Crystal  Symmetry  Functional  Result
ThCr2Si2-type RbCo2Se2  -  DFT-r2SCAN  magnetic moment per atom 0.00 Bohr magnetons per atom
Ba3LaB24  P4/mmm  DFT-r2SCAN  Ba 5d partial density of states at the Fermi level per eV per Ba atom 0.10; La 5d partial density of states at the Fermi level per eV per La atom 0.30; La 4f partial density of states at the Fermi level per eV per La atom 0.082; B 2p partial density of states at the Fermi level per eV per B atom 0.029
Mg2InSi  #11  DFT-r2SCAN  elastic constant C46 -3.4 GPa
C30H26CuN4O4  #2  r2SCAN+rVV10 shifted to the HSE06 gap  refractive index at 589 nm for light polarized at 28° to a 1.67; refractive index at 589 nm in a direction 10° from the b axis 1.70; principal refractive index at 589 nm (axis inclined 26° to c) 1.95